At the r2SCAN on PBEsol geometries level, silver atoms randomly occupying copper lattice sites in Cu (space group Fm-3m, No. 225) (5.8 defects per 100 lattice sites) shows a N(E$_{F}$) of 0.29 states/(eV atom).
At the transition-state theory with Eckart tunneling on ωB97M-V//ωB97X-D3(BJ) level, the gas-phase protolysis RuOF4 + HN(CH3)2 → RuO(N(CH3)2)F3 + HF (remark: this method missed its lab check on rates; overstated, as the saddle lies below the reactants) shows a log10 of the reaction efficiency k/k$_{coll}$ at 100 °C in the high-pressure limit of 0.0, a log10 of the reaction efficiency k/k$_{coll}$ at 200 °C in the high-pressure limit of -0.1, a log10 of the reaction efficiency k/k$_{coll}$ at 300 °C in the high-pressure limit of -0.5 and a log10 of the reaction efficiency k/k$_{coll}$ at 400 °C in the high-pressure limit of -1.1.
According to PBE0-D3(BJ) on r2SCAN+rVV10 geometries, one H2 molecule in vitreous LaAlO$_{3}$ (at one cell's bottleneck, in a ring of 2 Al, 2 La and 4 O atoms, centred 1.13 Å from the nearest atom of the undisturbed glass, closest contact H to O 1.87 Å) (remark: not checked against measurements; a learned potential made the glass; bonds of the glass change; for the intact gas, which may also react with the glass; a lower site may be missing) has an activation energy for diffusion, from the most stable site to the top of the easiest path through the glass of 1.23 eV.
At the DFT-HSE06 level, B on the N site ($\mathrm{B_{N}}$) in BN (space group F-43m, No. 216) (charge -1, spin 1/2, about C3v symmetry, nucleus: N with 4 B at 1.56 Å, 5.04 Å from the atom with the most spin, mean of 3 alike) shows a ¹⁴N HFC principal value A$_{ii}$ (lowest in magnitude) of 0.65 MHz, a ¹⁴N HFC principal value A$_{ii}$ (second largest in magnitude) of 0.68 MHz, an A(¹⁴N) principal value (largest in magnitude) of 1.35 MHz and a core polarisation term of the ¹⁴N isotropic HFCC of -0.18 MHz.
According to r2SCAN+rVV10, the etch step Cl2(g) → Cl (on its neighbour Ge) + Cl (on the site's own Ge), with the surface's Ge-Ge (the named bond) parted (the first reaction of Cl2 near the Ge-Ge chain bond of (*Ge)(*GeF)GeF2; once the site has reacted with 1 F2) on F-terminated Ge(110) with one F per top-layer Ge atom (cell area 1.36 nm²) has a zero-point energy correction to the activation barrier, relative to the adsorbed state of -0.01 eV, a zero-point vibrational energy correction to the TS energy, with separated reactants as the zero of energy of 0.01 eV, a change in zero-point energy on adsorption, before reaction of 0.02 eV and a zero-point contribution to the reaction energy, referenced to the separated reactants and taken to the product of 0.04 eV.
According to a mean-field microkinetic model on optB88-vdW//rev-vdW-DF2 (worse than guessing on published processes), CoCp(CO)2 → NH$_{3}$ thermal ALD of Co on Co(0001) (doses: 10 Pa for 2 s then 100 Pa for 10 s, with 5 s purges) (remark: this model missed its lab check; the model has no sink for the precursor's carbon, so any that stays limits growth; saturation is unsure, as dense layers rebuild the surface; self-limited growth, with solid C favoured) has a net Co atom uptake per ALD cycle at 400 °C of 3.4 atoms/nm².
According to rev-vdW-DF2, Hf(CH3OH)(MeCp)2(NH) adsorbed on Hf/N-terminated HfN(100) (remark: a pose with a barely broken bond is lower; some starts fell apart, so it may be short-lived) has a longest Hf-C bond length in the adsorbate of 2.68 Å, a longest C-C bond length in the adsorbate of 1.56 Å, a length of the Hf–O bond in the adsorbed state of 2.70 Å, a length of the C–O bond in the adsorbed state of 1.45 Å and a length of the Hf–N bond in the adsorbed state of 2.09 Å.
At the PBEsol ΔSCF on r2SCAN+rVV10 geometries level, a C atom (bonded to H and 2 C; C-C 1.38 to 1.39 Å; one of 2 alike) of intact adsorbed pyridine on clean amorphous Al$_{2}$O$_{3}$ surface (adsorbate coverage of 0.90 per nm²) (remark: one small patch, and a learned potential made the glass; a bond of the surface opens; less sure, as electrons probably drifted into a level that the hole pulls down) shows an E$_{B}$(C 1s) (adsorbate-free surface E$_{vac}$ = 0, calibrated to one experimental line) of 291.98 eV.